* pristine p(2×2) Ge(100) with tilted dimers versus an amorphous SiO2 surface with a coverage of 4.1 OH per nm², initial uptake of Si3H8 with no inhibitor, precursor at 10 Pa: transition-state theory on rev-vdW-DF2//r²SCAN+rVV10 (no better than guessing on published processes) (remark: this method missed its lab check on sticking probabilities; first steps on ideal surfaces, not a film's selectivity; one patch of a glass that a learned potential made; the limits are for a further step that takes 1 s or no time; the slab has a lower form; this approach missed its lab check on selectivity) lower limit of the log10 uptake rate ratio (bare Ge/SiO2) at 500 °C 4.1, lower limit of the log10 uptake rate ratio (bare Ge/SiO2) at 600 °C 2.9, upper limit of the log10 uptake rate ratio, bare Ge vs. SiO2, at 500 °C 6.5, upper limit of the log10 uptake rate ratio, bare Ge vs. SiO2, at 600 °C 5.8